Computed values

- Ba2ZrTiO6 in Fm-3m: rSCAN (remark: doubtful: it includes the strain energy of another functional's geometry) formation energy -3.5 eV per atom
- AgGaSeTe in No. 9, biaxially strained by +2.4% in the (001) plane: GW (G0W0@PBE) calculated smallest direct gap 0.842 eV
- YScN2 in P4/mmm: rSCAN volume 13 Å³ per atom
- Hf$_5$SiN$_8$ in No. 82: PET-OMat-S (machine-learned potential) elastic constant C11 -675.4 GPa, elastic constant C12 961.5 GPa, elastic constant C13 47.86 GPa, elastic constant C33 188.6 GPa, elastic constant C44 61.89 GPa
- GaSe, two-dimensional crystal, uniaxial strain of +1.5% parallel to the shortest primitive vector: HSE06@PBE ionization potential 6.2 eV
- ordered ZnGe$_{0.25}$Si$_{0.75}$N$_2$ in No. 81: DFT (r2SCAN) volume 11 Å³ per atom
- ZrMoN2 in P-6m2: revPBE (remark: doubtful: it includes the strain energy of another functional's geometry) formation energy -0.8 eV per atom
- CaFeCoSb$_2$ in No. 119: PET-OMat-S (machine-learned potential) (remark: not the ground state) volume 20 Å³ per atom